Calculated properties

Calculations on polar orthorhombic (Pca21) Hf0.5Zr0.5O2 with Lu on 6.25% of the cation sites and compensating vacancies on 1.56% of the O sites (clamped to the polar phase's (001) plane at +2% biaxial strain, in its own lowest orientation, one quasi-random Hf15Zr15Lu2O63 cell) with HSE06 on r²SCAN+rVV10 geometries (remark: not checked against measurements) yield a computed band gap (counting any defect levels) of 5.0 eV.

With r²SCAN+rVV10, we obtain for Pr-doped tetragonal (P42/nmc) Hf0.5Zr0.5O2 with Pr on 12.5% of cation sites and compensating vacancies on 3.12% of O sites (stress-free, one quasi-random Hf14Zr14Pr4O62 cell) (remark: not checked against measurements; the tetragonal cell is distorted, and is tetragonal only on average; 4f levels left out) a computed band gap (counting any defect levels) of 4.4 eV.

With HSE06 on r²SCAN+rVV10 geometries, we obtain for a bilayer of PtSSe (Se-Pt-S from the bottom) on H-MoTe2 in AbA BcA stacking (sites lettered from the bottom, anions in capitals, strained to a common lattice) (remark: not checked against measurements) a computed band gap of 1.4 eV.

Calculations on non-polar orthorhombic (Pbcn) HfO2 with N on 1.56% of the anion sites and F on 1.56% of the anion sites (stress-free, Hf32O62NF cell) with HSE06 on r²SCAN+rVV10 geometries (remark: not checked against measurements) yield a computed band gap (counting any defect levels) of 5.5 eV.

Calculations on Y/Mo co-substituted Hf0.5Zr0.5O2 (monoclinic, P21/c) with cation fractions of 12.5% and 6.25%, respectively (stress-free, one quasi-random Hf13Zr13Y4Mo2O64 cell) with r²SCAN (remark: not checked against measurements) yield a computed band gap (counting any defect levels) of 2.0 eV.

Calculations on layered hexagonal (held flat) GaN with Mg on 12.5% of the cation sites and Ge on 12.5% of the cation sites (stress-free, one quasi-random Ga36Mg6Ge6N48 cell) with r²SCAN+rVV10 (remark: the same calculation in HSE06 missed its lab check) yield a computed band gap (counting any defect levels) of 1.5 eV.

Calculations on a single GaS sheet on a polar monolayer Ga2Te3 substrate of the α-In2Se3 structure type (2×2 on √3×√3 cells, rotated by 30°, the polar layer strained to fit, the polar layer's dipole away from GaS, which lies on its sixfold side) with HSE06 on r²SCAN+rVV10 geometries (remark: not checked against measurements) yield a computed band gap of 0.8 eV.

With GGA-PBEsol, we obtain for tetragonal (P42/nmc) Hf0.5Zr0.5O2 with La on 6.25% of the cation sites and H on 3.12% of the anion sites (stress-free, one quasi-random Hf15Zr15La2O62H2 cell) (remark: not checked against measurements) a computed band gap (counting any defect levels) of 3.9 eV.

With HSE06 on r²SCAN+rVV10 geometries, we obtain for monoclinic (P21/c) ZrO2 with Sc on 6.25% of the cation sites, compensating vacancies on 1.56% of the O sites and uncompensated vacancies on 3.12% of the O sites (stress-free, one quasi-random Zr30Sc2O61 cell) (remark: not checked against measurements) a computed band gap (counting any defect levels) of 1.4 eV.

With HSE06 on r²SCAN+rVV10 geometries, we obtain for Zn-Hf codoped zincblende Al0.67Sc0.33N with 8.33% and 8.33% of the cations replaced, respectively (stress-free, one quasi-random Al24Sc16Hf4Zn4N48 cell) (remark: this method missed its lab check) a computed band gap (counting any defect levels) of 2.9 eV.

With HSE06 on r²SCAN+rVV10 geometries, we obtain for wurtzite AlN with Mg on 6.25% of the cation sites and compensating vacancies on 2.08% of the N sites (stress-free, one quasi-random Al45Mg3N47 cell, lowest unconstrained path found for polarization reversal in 48 formula units) a computed band gap (at the transition state) of 2.2 eV.

Calculations on ferroelectric Pca21-phase ZrO2 with uncompensated V_O (1.56% of O sites) (clamped to the polar phase's (001) plane at -2% biaxial strain, in its own lowest orientation, Zr32O63 cell) with HSE06 on r²SCAN+rVV10 geometries (remark: not checked against measurements) yield a computed band gap (counting any defect levels) of 2.3 eV.

Calculations on wz-GaN:Li,Hf with 2.08% Li and 4.17% Hf as percentages of all cation sites (stress-free, one quasi-random Ga45Hf2LiN48 cell, lowest unconstrained path found for polarization reversal in 48 formula units) with HSE06 on r²SCAN+rVV10 geometries yield a computed band gap (at the transition state) of 2.8 eV.

Calculations on orthorhombic antipolar HfO2 (space group No. 61, Pbca) containing aluminum on 6.25% and tungsten on 3.12% of its cation sites (stress-free, one quasi-random Hf29Al2WO64 cell) with HSE06 on r²SCAN+rVV10 geometries (remark: not checked against measurements) yield a computed band gap (counting any defect levels) of 4.1 eV.

Calculations on wz-AlN:Ca,Ti with 8.33% Ca and 8.33% Ti as percentages of all cation sites ((0001) film at +1% biaxial strain, one quasi-random Al40Ca4Ti4N48 cell, lowest unconstrained path found for polarization reversal in 48 formula units) with HSE06 on r²SCAN+rVV10 geometries yield a computed band gap (at the transition state) of 3.1 eV.

With GGA-PBEsol, we obtain for Sc:Hf0.5Zr0.5O2 in the antipolar Pbca phase, 12.5 cation% Sc, with compensating V_O on 3.12% of O sites (clamped to the polar phase's (001) plane at +2% biaxial strain, in its own lowest orientation, one quasi-random Hf14Zr14Sc4O62 cell) (remark: not checked against measurements) a computed band gap (counting any defect levels) of 3.6 eV.

Calculations on orthorhombic antipolar HfO2 (space group No. 61, Pbca) containing aluminum on 6.25% and molybdenum on 3.12% of its cation sites (stress-free, one quasi-random Hf29Al2MoO64 cell) with HSE06 on r²SCAN+rVV10 geometries (remark: not checked against measurements) yield a computed band gap (counting any defect levels) of 3.3 eV.

Calculations on a bilayer of PtSSe (Se-Pt-S from the bottom) on HfS2 in AbC BaC stacking (sites lettered from the bottom, anions in capitals, strained to a common lattice) with HSE06 on r²SCAN+rVV10 geometries (remark: not checked against measurements) yield a computed band gap of 1.1 eV.

Calculations on orthorhombic antipolar ZrO2 (space group No. 61, Pbca) containing calcium on 6.25% and molybdenum on 6.25% of its cation sites (stress-free, one quasi-random Zr28Ca2Mo2O64 cell) with HSE06 on r²SCAN+rVV10 geometries (remark: not checked against measurements) yield a computed band gap (counting any defect levels) of 3.2 eV.

With r²SCAN+rVV10, we obtain for tetragonal (P42/nmc) ZrO2 with Ti on 12.5% of the cation sites (clamped to the polar phase's (111) plane at +2% biaxial strain, in its own lowest orientation, one quasi-random Zr28Ti4O64 cell) (remark: not checked against measurements; the tetragonal cell is distorted, and is tetragonal only on average) a computed band gap (counting any defect levels) of 3.6 eV.

Calculations on HfSe2 under SnSSe (S-Sn-Se from the bottom), AbC AcB-stacked bilayer (sites lettered from the bottom, anions in capitals, strained to a common lattice) with HSE06 on r²SCAN+rVV10 geometries (remark: not checked against measurements) yield a computed band gap of 0.9 eV.

With optB86b-vdW, we obtain for an anti-aligned MgCl2-on-GaS bilayer in the AbbA BaC registry (sites lettered from the bottom, anions in capitals, strained to a common lattice) (remark: not checked against measurements) a computed band gap of 2.5 eV.

Calculations on a parallel-aligned van der Waals bilayer of WSi2N4 with an AbBcBbA bottom layer and a BcCaCcB top layer (at +2% biaxial strain, sites lettered from the bottom, anions in capitals) with HSE06 on r²SCAN+rVV10 geometries (remark: not checked against measurements) yield a computed band gap of 2.0 eV.

Calculations on Sr- and Nb-codoped o-HfO2 (Pca2₁), Sr at 3.12% and Nb at 6.25% of the cation sublattice (stress-free, one quasi-random Hf29Nb2SrO64 cell) with r²SCAN+rVV10 (remark: not checked against measurements) yield a computed band gap (counting any defect levels) of 3.5 eV.